orthorhombic SeTe3Zn4 (Amm2) by PET-OMAD-S (machine-learned potential) (remark: without LO-TO splitting) -> top optical phonon 198 cm-1
SrZnO2 (P3121) by vdW-DF-cx -> mean electron mass 0.35 m_e